According to r²SCAN+rVV10, KGe2N3 in Cmc21 has a V/N of 13.0 Å³/atom. At the HSE06 level, trigonal Ge$_{2}$As$_{2}$Te$_{5}$ in P-3m1, no. 164 shows a calculated E$_{g}$ of 0.36 eV. According to r2SCAN, Sm11Y5O24 in P1 has a formation enthalpy of -3.77 eV per atom. According to the study of a defect (r²SCAN+rVV10, against HSE06's band edges), the point defect Br$_{Se}$ in zinc blende magnesium selenide has a formation energy of the defect with the Fermi level at mid-gap, under growth conditions that favour it of -0.28 eV. According to the study of a defect (r²SCAN, against HSE06's band edges), vanadium on the Sn site in K2NiF4-type dibarium stannate has a formation energy of the defect with the Fermi level at mid-gap, under growth conditions that favour it of 0.58 eV. According to r2SCAN, a tetragonal tungsten digermanide(001) slab in I4/mmm, no. 139 (remark: on (001), C next to Ge, O to Ge and W) has a DFT-r2SCAN reaction barrier for CO$_{2}$ dissociation from the adsorbed molecular precursor of 1.39 eV, a ΔE‡_diss from CO$_{2}$(g) (r²SCAN) of 1.322 eV, a r2SCAN energy of CO$_{2}$ fragments coadsorbed on neighboring sites of 1.06 eV and a r2SCAN transition-state energy for CO$_{2}$ dissociation of 1.32 eV. At the r2SCAN level, tetragonal ErPt$_{5}$Si in P4/mmm, no. 123 shows a theoretical density of 17.09 g/cm3, a formation energy with respect to competing phases of -24 meV atom⁻¹ and a N(E$_{F}$) of 0.23 per eV per atom. According to HSE06, rhombohedral Ba$_{2}$BiSbO$_{6}$ in R-3, no. 148 has a calculated minimum direct band gap of 3.95 eV and a calculated E$_{gap}$ with SO coupling of 2.57 eV. At the r2SCAN level, a n = 2 Ruddlesden–Popper Sr$_{3}$Ti$_{2}$O$_{7}$(001) slab shows a specific surface energy of 0.73 J m⁻². At the r2SCAN level, the neutral point defect V$_{O}$ in cubic TlPaO$_{3}$ in Pm-3m, no. 221 (O-rich chemical potentials) shows an E$_{f}$ of 5.66 eV. According to r2SCAN, the (310) surface of Co3PdN in Pm-3m has a specific surface energy of 2.06 J m⁻². According to r2SCAN, orthorhombic KLaSi(CN$_{2}$)$_{4}$ in P2$_{1}$2$_{1}$2, no. 18 has a magnetization M of 0.00 μB/atom. According to r2SCAN, tetragonal Pd$_{8}$Sn in I4/mmm, no. 139 has a magnetization M of 0.00 μB/atom. According to r2SCAN, triclinic Ba$_{8}$Rh$_{7}$SbF$_{40}$ in P-1, no. 2 has a modulus of rigidity of 26 GPa and a Young's modulus (Y) of 68 GPa. At the r²SCANh level, InAl3P4 in P-43m shows a calculated minimum direct band gap of 2.52 eV, a calculated E$_{gap}$ with SO coupling of 2.48 eV, a theoretical density of 3.07 g/cm3 and a formation energy with respect to competing phases of 12 meV atom⁻¹. At the r2SCAN level, hexagonal silicon monoarsenide in P6$_{3}$/mmc, no. 194 shows a magnetization M of 0.00 μB/atom. At the r2SCAN level, an orthorhombic Mn$_{2}$CoAl$_{2}$B$_{2}$(111) slab in Cmmm, no. 65 shows a work function φ of 4.78 eV. At the QSGW level, Zn3MoN4 in Pmn21 shows a calculated E$_{g}$ of 3.84 eV. According to r²SCAN+U, the neutral point defect V$_{O}$ in olivine lithium cobalt arsenate has a net magnetic moment of the vacancy supercell relative to the pristine supercell of 0.00 μB. At the r²SCAN+rVV10 level, rhombohedral Rh$_{3}$TlPbSe$_{2}$ in R-3m, no. 166 shows a V/N of 19.5 Å³/atom. According to r2SCAN, Ba3Ir2Zn7 in I4/mmm has a V/N of 26.3 Å³/atom. At the r²SCANh level, orthorhombic K$_{2}$PtAs$_{2}$ in Cmcm, no. 63 shows a calculated E$_{g}$ of 1.07 eV. According to r2SCAN, the neutral point defect V$_{Al}$ in triclinic GaAl$_{3}$O$_{6}$ in P-1, no. 2 (Al-rich chemical potentials) has an E$_{f}$ of 12.63 eV. At the r²SCAN+rVV10 level, cubic Zn$_{4}$Se$_{3}$S in P-43m, no. 215 shows a modulus of rigidity of 31 GPa and a Young's modulus (Y) of 81 GPa.